Q: What does HISS give for the Pt_Ga defect in zinc-blende gallium phosphide in F-43m, No. 216 (total spin moment of 1 μB in the 0 charge state and 0 μB in the -1 charge state) (remark: the spin is unsure; a lower electronic state was found; such values missed their lab check)?
A: The 0 K emission peak width (FWHM) for capture of a CBM electron by the 0 charge state is 0.13 eV and the emission FWHM at 0 K for hole capture in charge state -1 is 0.15 eV.

Task: estimate the HSE06 hybrid DFT result for near-interface Si dangling bond (N3 backbonds) + NH2, Si3N4 on polar GaN (amorphous Si3N4 on GaN(000-1) (N face), interface no. 2, 5.1 Å from the interface into the Si3N4) (remark: one site in one model; shallow levels aren't counted; a lower structure may be missing).
Answer: charge state with the lowest formation energy at every Fermi level in the GaN gap 0.00 e

Task: estimate the CCSD(T)//ωB97X-D3(BJ) result for the gas-phase ion-pair formation e⁻ + Htriaz → (CH3)2CHNHNNC(CH3)2⁺ + H⁻ + e⁻ (parent molecule: 1,3-diisopropyltriazene) (remark: not checked against measurements).
Answer: 0 K thermochemical limit for the reaction 8.65 eV

Q: What does TASK on r²SCAN geometries give for Br-doped ZnSe (F-43m, 6.9×10²⁰ cm⁻³, 3.12% of Se sites substituted) (neutral dopants in a periodic supercell, undoped r2SCAN lattice parameters, without SOC) (remark: the same calculation in HSE06 missed its lab check; the sampled k-points may miss some valleys)?
A: The Fermi energy measured from the top of the valence band is 3.811 eV, the increase in the optical gap ΔE_g,opt is 1.119 eV, the electron optical effective mass is 0.416 m₀ and the unscreened Drude plasma energy is 1.51 eV.

Task: estimate the r²SCAN on r²SCAN+rVV10 geometries result for an I atom (in a molecule with no bond to the surface; bonded to Hf; one of 4 alike) of intact adsorbed HfI4 on 1 ML H(fcc)/Ru(0001) (0.99 nm⁻² coverage).
Answer: Bader charge on I in the ground state -0.47 e

Q: What does r²SCAN with half a core hole give for an O atom (of a hydroxyl; neighbours Ga at 1.87 Å (which has 4 O), Ga at 1.90 Å (4 O); H at 1.000 Å; 1.0 Å from the defect) at interstitial H (charge +1; as a hydroxyl; nearest metals Ga at 2.5 Å, Ga at 2.5 Å, Zn at 2.6 Å, In at 2.9 Å and In at 3.2 Å) in low-density a-InGaZnO4 (ρ = 4.75 g/cm³) (1 eV line broadening, absolute energy scale set by the measured peak of ZnO) (remark: not checked against measurements; a learned potential made the glass; the structure isn't a minimum in HSE06)?
A: The oxygen K-edge photoabsorption cross section at peak 1 of 2 is 1.48 Mb and the O K-edge XAS intensity at the top of peak 2 of 2 (as a cross section) is 1.44 Mb.

Task: estimate the HSE06-D3(BJ)//r²SCAN+rVV10 result for the etch reaction LaCl3(s) + 2 HCOOH(g) → LaCl(HCOO)2(g) + 2 HCl(g) of bulk LaCl3 crystal in P63/m (remark: only r2SCAN+rVV10 has a lab check's verdict).
Answer: energy change of the overall reaction per etched atom 3.39 eV

Task: estimate the PBEsol + defect scattering theory result for N at a vacancy of Ni near Ni on Si's site in NiSi in Pnma (remark: not checked against measurements; another form has nearly the same energy).
Answer: average residual resistivity per at.% over crystal directions, dilute limit 34.1 μΩ cm per at.%

Task: estimate the ωB97M-V/C-PCM//B3LYP-D4 result for F⁻-mediated splitting of InF2(H2O)-OIn(OH)2(H2O) (In2O3 model cluster) at its In–O bond under aqueous conditions (explicit solvation by 3 further H2O, 1 mol dm⁻³ etchant, mechanism in which the metal first coordinates the new ligand) (remark: this method missed its lab check; the metal has fewer neighbors than in many solids, so may react far more easily than its film; the metal may hold too few waters; ωB97M-V's barriers on metals are below measured ones; forms with a further bridge, which can be much lower, were left out).
Answer: log10 of the per-bond transition state theory rate in s⁻¹ at 25 °C in 1 M etchant 2.4

Task: estimate the r²SCAN ΔSCF on r²SCAN+rVV10 geometries result for an O atom (in C4H10GaO3; bonded to 2 O; accepting an H bond from O) of the adsorbed product of the step O-GaEt2* + O3 → O-GaEt(CH2CH2-OOOH)* (earlier: GaEt3 binds at O-H and loses Et as C2H6) on hydroxylated β-Ga2O3(010) at a terminal OH coverage of 5.8 nm⁻² and a bridging OH coverage of 5.8 nm⁻² (0.73 nm⁻² coverage) (remark: its lab check passed, but had no case like this; the product may have lower forms).
Answer: O 1s initial-state shift vs. the substrate line 3.68 eV

Task: estimate the HSE06 on r²SCAN geometries result for an O atom (neighbours Ga at 1.88 Å (which has 4 O), Ga at 1.90 Å (5 O), Ga at 1.91 Å (4 O); 2.16 Å from the defect) at an O vacancy (charge +2; the missing O was bonded to 2 Ga and 1 Zn; nearest metals Ga at 2.1 Å, Ga at 2.5 Å, Zn at 2.6 Å, Ga at 2.9 Å and Ga at 3.3 Å) in gallium zinc oxide (amorphous, 5 Ga per 1 Zn) (remark: such values missed their lab check; a learned potential made the glass; includes a lasting rearrangement of the glass).
Answer: oxygen-17 quadrupolar coupling C_Q 6.78 MHz and η (EFG) 0.18

Task: estimate the ωB97M-V//ωB97X-D3(BJ) result for the gas-phase oxidative addition Ru(dmbd)(CO)2 + H2S → RuH(dmbd)(SH)(CO)2 (dmbd: 2,3-dimethylbutadiene) (remark: this method missed its lab check on activation energies).
Answer: enthalpy barrier at 298 K with respect to the free reactants on the singlet potential energy surface -38.6 kJ/mol

Q: What does rev-vdW-DF2 give for a stack of two identically oriented GaSe monolayers with a lateral offset midway between those of AbbA BccB and AbbA CaaC (layers pressed together at 2 GPa, registry given from bottom to top, anions as capital letters) (remark: not checked against measurements; sensitive to the choice of valence shells)?
A: The stacking energy (enthalpy) relative to AbbA BccB is 32.29 meV per unit cell and the interlayer distance between facing atomic planes is 3.031 Å.

Q: What does rev-vdW-DF2 give for an ordered monolayer of the alkyne C20H38 (R-C≡CH → RCC* + ½ H2, R = octadecyl) on bare (0001)-oriented cobalt surface (packing density 5.44 molecules/nm², 2 per supercell) (remark: this kind of calculation missed its lab check)?
A: The monolayer height, measured from the uncoated surface's highest atom to the molecules' highest atom with H omitted is 23.5 Å.

Q: What does PBEsol on HSE06 geometries give for the (P_Si–C_Si) defect complex in 4H-silicon carbide in P63mc, No. 186 (4H polytype, charge 0, spin 1/2, on the quasi-cubic site of Si and the quasi-cubic site of Si, about C1 symmetry, nucleus: Si with 4 C at 1.88 to 1.89 Å, 2.67 Å from the atom with the most spin) (remark: this charge is never the stable one; the isotropic part lacks core polarization)?
A: The ²⁹Si Fermi contact term is -62.0 MHz and the ²⁹Si anisotropic HFCC A_aniso (A∥ = A_iso + 2A_aniso) is -2.85 MHz.

Q: What does DD-RSH-CAM + a hydrogenic model with r²SCAN's band mass give for the Na_i defect in ordered In0.25Al0.75P in P-43m, No. 215 (ordered alloy) (remark: a lower state may be missing; this method missed its lab check)?
A: The charge-state transition level (0/+1) referenced to the VBM is 2.47 eV and the charge-state transition level (0/+1) under the CBM is 0.08 eV.

Q: What does ωB97X-D3(BJ) give for the formation of Al(CH3CH)(C2H5)2 and OH from Al(C2H5)3 and a free O atom via gas-phase abstraction?
A: The ΔS of reaction at 1 bar and 298 K is 32.6 J/(mol K) and the ZPE contribution to the enthalpy of reaction is -10.7 kJ/mol.

Task: estimate the r2SCAN meta-GGA result for an added Ag atom in a-HfSiO4 (charge: +1, configurational average over supercells) (remark: not checked against measurements; a learned potential made the glass).
Answer: E_m (10 Å, from lowest-energy site) 1.32 eV

Q: What does RPBE-D3(0) on r²SCAN+rVV10 geometries give for one H atom on free-standing graphene with a divacancy (remark: barely checked against measurements; bonds of the sheet break open)?
A: The E(adsorbed) − E(sheet) − ½E(H2), deepest site is 0.25 eV and the change in adsorption energy from the pristine sheet to the deepest site, negative if more strongly bound is -1.20 eV.

Task: estimate the LC-ωPBE-D3(BJ)/SMD//B3LYP-D4 result for Si-H oxidation in SiH2(SiH3)-H by H2O2 with NH3 in water (Si cluster model) (nonconcerted oxidation, 3 additional explicit H₂O, 1 M preformed etchant complex) (remark: this method missed its lab check).
Answer: overall free-energy barrier ΔG‡ (25 °C, largest climb from the reactants or any earlier minimum) 131.8 kJ/mol and log10 of the reaction rate per bond in 1/s from the Eyring equation at 25 °C with the preassociated etchant complex at 1 M -10.3

Task: estimate the rev-vdW-DF2//r²SCAN+rVV10 result for the reaction H2S(g) → S(surface) + H2(g) on Mo(211) slab, initially bare, with S surface coverage of 6.2 atoms per square nanometre (0.97 nm² supercell) (remark: r2SCAN+rVV10 missed its lab check; r2SCAN+rVV10's magnetism here may be an artefact).
Answer: mean ΔE_rxn from zero up to this coverage -2.75 eV

Q: What does r²SCAN+rVV10 give for the reaction Ti(NMe2)4 → Ti(NMe2)3* + NMe2* (dissociative adsorption) on clean InAs(110) (1.57 nm² supercell) (remark: this method missed its lab check on barriers; a higher saddle may lie on the way; the saddle covers only a later part of the step; the saddle covers only part of the step)?
A: The barrier for the reverse reaction is 0.10 eV.

Q: What does PBEsol on HSE06 geometries give for F on O's site next to Sc on Hf's site in monoclinic HfO2 in P21/c (charge -1, spin 1/2, on the O site with 3 Hf at a mean 2.08 Å, about C1 symmetry, nucleus: F with 1 Sc at 2.19 Å and 2 Hf at 2.19 to 2.23 Å, part of the defect, 2.19 Å from the atom with the most spin) (remark: in a test radical the isotropic part was over 25% off the all-electron value)?
A: The ¹⁹F isotropic hfc constant is 8.65 MHz and the anisotropic ¹⁹F hyperfine constant b (A∥ = a + 2b) is 5.47 MHz.

Q: What does transition-state theory on HSE06//r²SCAN+rVV10 with r²SCAN+rVV10's prefactor give for a single Al adatom on monolayer 1T-SnS2 (remark: the same calculation in r2SCAN+rVV10 missed its lab check on barriers; the program warned about an electronic state; may depend on the cell and k-mesh)?
A: The Γ_hop per path in the easiest direction at 25 °C is 2.6e-13 s⁻¹, the Γ_hop per path in the easiest direction at 100 °C is 4.4e-08 s⁻¹, the Γ_hop per path in the easiest direction at 250 °C is 0.041 s⁻¹ and the Γ_hop per path in the easiest direction at 400 °C is 83 s⁻¹.

Q: What does HSE06 on r²SCAN geometries give for an O atom (bonded to 1 In and 3 Zn; 2.92 Å from the defect) at an O vacancy holding two H (charge 0; as two H on metals; the missing O was bonded to 2 In and 2 Zn; nearest metals Zn at 1.9 Å, In at 2.2 Å, In at 2.5 Å, Zn at 2.7 Å and Zn at 3.6 Å) in amorphous In-Zn oxide (In:Zn = 1:5) (remark: such values missed their lab check; a learned potential made the glass)?
A: The oxygen-17 quadrupolar coupling C_Q is 2.05 MHz.

Task: estimate the DD-RSH-CAM result for the Er_Al defect in Al7BN8 in Cm, No. 8 (ordered compound, not a random alloy, Wyckoff site 4b, 4 × N at d_avg = 1.90 Å) (remark: this charge state isn't settled).
Answer: shortest Er–N separation, defect charge -2 2.17 Å and off-center distance of the Er dopant, charge state -2 0.17 Å

Task: estimate the HSE06 hybrid DFT result for the Fe_Y defect in cubic yttrium oxide in Ia-3, No. 206 (Wyckoff 8a site, 6-fold coordinated by O, mean neighbour distance 2.28 Å).
Answer: shortest Fe–O separation, defect charge -1 2.24 Å, off-center distance of the Fe dopant, charge state -1 0.04 Å, shortest Fe–O separation, defect charge -2 1.97 Å and off-center distance of the Fe dopant, charge state -2 0.97 Å

Q: What does r2SCAN meta-GGA give for the (C_Si–B_Si) defect complex in beta-silicon nitride (total magnetic moment 2 μB for q = +1 and 1 μB for q = 0, metastable configuration at q = 0) (remark: from an extrapolated curve; such values missed their lab check)?
A: The E_rel (q = +1, from the q = 0 geometry) is 0.72 eV and the Huang–Rhys factor in charge state +1, starting from the geometry of charge state 0 is 11.

Q: What does r²SCAN+rVV10 give for a neutral S atom on N's site in clean AlN(11-20) (1.07 nm² cell) (remark: the reference has a trapped carrier, so it depends on that one's depth; charges from the smooth valence density)?
A: The Bader charge of the S atom (in the top atomic layer) is -1.62 e, the Bader charge of the S atom (in the second atomic layer) is -1.70 e, the Bader charge of the S atom (in the third atomic layer) is -1.69 e, the Bader charge of the S atom (in the fourth atomic layer) is -1.69 e and the Bader charge of the S atom (in the fifth atomic layer) is -1.69 e.

Q: What does HSE06 ΔSCF on r²SCAN+rVV10 geometries give for a surface Zn atom (bonded to O and F, and to C of the adsorbate; 0.1 Å below the adsorbate-free surface's top heavy atom) beside reacted InMe3 (split into C2H6In (on F and O) and CH3 (on Zn)) on fluorinated wurtzite ZnO(10-10), with 11.9 F per nm² (coverage 0.75 per nm²) (remark: its lab check passed, but had no case like this; the surface is metastable, as it has a lower form; other products may be lower)?
A: The zinc 2p3/2 core-electron binding energy shift (ΔCEBE) from the same level in the substrate is 0.57 eV.

Task: estimate the transition-state theory with Eckart tunneling on CCSD(T)//ωB97X-D3(BJ) result for the homogeneous gas-phase protolytic reaction between Ta(NH2)2Br3 and NH3 producing Ta(NH2)3Br2 and HBr (remark: the same calculation in ωB97M-V missed its lab check on rates; its basis overbinds saddles with such heavy atoms, so the barrier is probably too low).
Answer: base-10 logarithm of the limiting high-pressure rate constant k_∞ in cm³ molecule⁻¹ s⁻¹ at 100 °C -18.5, base-10 logarithm of the limiting high-pressure rate constant k_∞ in cm³ molecule⁻¹ s⁻¹ at 200 °C -17.5, base-10 logarithm of the limiting high-pressure rate constant k_∞ in cm³ molecule⁻¹ s⁻¹ at 300 °C -16.8 and base-10 logarithm of the limiting high-pressure rate constant k_∞ in cm³ molecule⁻¹ s⁻¹ at 400 °C -16.2

Task: estimate the r²SCAN ΔSCF result for a Ga atom (neighbours O at 1.86, 1.96, 1.97 and 2.31 Å; H at 1.55 Å; nearest metal Zn at 2.84 Å; 1.55 Å from the defect) at an O vacancy holding two H (charge 0; as two H on metals; the missing O was bonded to 1 In and 2 Ga; nearest metals Ga at 2.0 Å, Ga at 2.2 Å, In at 2.7 Å, In at 3.4 Å and In at 3.6 Å) in amorphous In-Ga-Zn-O (In:Ga:Zn = 3:1:1) (remark: not checked against measurements; a learned potential made the glass).
Answer: Ga 2p BE shift vs. mean Ga BE of the defect-free film -0.09 eV